Calculated properties

## YIr4Ga6 [I-42m], (001) surface, 13.8 Å film
DFT (PBEsol) results
WF: 4.61 eV

## monoclinic Y4RuIr [#15], Pd on the Ir site, sublattice concentration 1/4
HSEsol results
DOS within ~0.4 eV of EF: 0.660 states/eV per atom

## tetragonal NbCu2 [#139]
DFT-LDA results
remark: doubtful: it includes the strain energy of another functional's geometry
enthalpy of formation: 0.08 eV per atom

## monoclinic W2S3Te [#12]
HISS results
theoretical band-gap energy: 1.23 eV